Task: estimate the r²SCAN result for wurtzite SiC (under biaxial strain of +1.5% in the (0001) plane).
Answer: out-of-plane strain normal to (0001) -0.246 %

Task: estimate the PBE+D3(BJ) result for WNb₃S₈ (P6̄m2, no. 187) (under biaxial strain of +1% in the (0001) plane).
Answer: out-of-plane strain normal to (0001) -0.298 %